Relaxed structures from a DFT study of the aqueous oxidation of the Si-Si bond of Si(OH)3-SiH2F (a cluster model of silicon) by HO2⁻; 3 further explicit waters, multistep oxidation

They can include metastable forms and fragments. Learned potentials proposed many of the starting structures.

The reactants' complex (1 F, 12 H, 8 O and 2 Si atoms, charge -1, singlet), relaxed in B3LYP-D4 in a continuum of water:
23
pbc="F F F"
O 0.718 1.155 1.297
Si 1.43 0.945 -0.117
O 2.86 1.803 -0.253
O 0.61 1.546 -1.426
Si 1.894 -1.332 -0.554
F 3.113 -1.292 -1.701
O -0.009 -1.795 1.135
O 0.133 -1.08 2.381
O -2.293 -0.693 0.24
O -1.494 0.028 -2.282
O -1.847 1.697 1.358
H -0.846 1.569 1.32
H 3.426 1.808 0.533
H -0.162 1.017 -1.749
H 0.859 -2.124 -1.265
H 2.534 -2.124 0.525
H 0.399 -0.148 2.037
H -3.156 -1.072 0.464
H -0.893 -1.476 0.795
H -1.851 -0.317 -1.429
H -1.136 -0.751 -2.736
H -2.253 0.206 0.675
H -2.037 2.429 0.754

The products' complex (1 F, 12 H, 8 O and 2 Si atoms, charge -1, singlet), relaxed in B3LYP-D4 in a continuum of water:
23
pbc="F F F"
O -0.186 1.335 -1.743
Si -0.585 1.425 -0.152
O -2.202 1.27 0.069
O -0.166 2.913 0.379
Si 1.2 -1.037 0.702
F 2.488 -0.035 1.478
O 0.182 0.28 0.694
O -2.667 -1.395 0.391
O -0.605 -1.222 -2.579
O -0.092 -2.06 -0.072
O 2.36 2.652 1.359
H -0.351 0.451 -2.163
H -2.494 0.331 0.203
H 0.763 2.954 0.727
H 2.126 -1.234 -0.443
H 1.231 -1.897 1.913
H -2.905 -1.616 1.303
H -1.542 -1.388 -2.76
H -0.439 -1.622 -1.68
H 0.111 -3.008 -0.058
H -1.727 -1.706 0.283
H 2.439 1.668 1.393
H 3.06 2.94 0.753

An intermediate (1 F, 12 H, 8 O and 2 Si atoms, charge -1, singlet), relaxed in B3LYP-D4 in a continuum of water:
23
pbc="F F F"
O 0.565 1.367 1.355
Si 1.361 0.963 -0.047
O 2.777 1.824 0.082
O 0.545 1.58 -1.344
Si 1.69 -1.36 -0.22
F 2.927 -1.128 -1.464
O 0.284 -1.74 0.984
O 0.539 -1.242 2.327
O -2.116 -0.913 0.279
O -1.574 0.116 -2.189
O -2.104 1.655 1.191
H -0.409 1.564 1.288
H 3.492 1.573 -0.522
H -0.222 1.052 -1.691
H 0.852 -2.169 -1.154
H 2.664 -2.023 0.692
H 0.492 -0.263 2.202
H -2.782 -1.591 0.464
H -1.231 -1.285 0.579
H -1.836 -0.34 -1.351
H -1.291 -0.594 -2.784
H -2.244 0.731 0.865
H -2.38 2.226 0.458
